Crystal & Space group & System & Theory & (V − V_0)/V_0 [%] \\
\hline
Mo1 O6 W1 & R3m & under 2 GPa & HSE & -1.401 \\